Q: What does r2SCAN+rVV10 give for a surface Si atom (bonded to 3 N, and to Cl of the adsorbate; 0.2 Å below the adsorbate-free surface's top heavy atom) beside reacted AlMe2Cl (split into Al (on N), 2 × CH3 (on Si) and Cl (on Si)) on bare β-Si3N4 (0001) surface (surface concentration Γ = 0.67 nm⁻²) (remark: the surface is metastable, as it has a lower form; other products may be lower)?
A: The shortest Si–N bond length is 1.71 Å, the longest Si–N bond length is 1.76 Å and the interatomic distance of the Si-Cl bond (substrate to adsorbate) is 2.06 Å.